First-principles data

AlCuNiHf [P-3m1] / DFT (LDA) / density of states within about 0.2 eV of the Fermi level 0.490 states/eV per atom
CuAu [Pm-3m] / DFT (LDA) / density of states within about 0.2 eV of the Fermi level 0.306 states/eV per atom / mean Fermi velocity 10.79 10⁵ m/s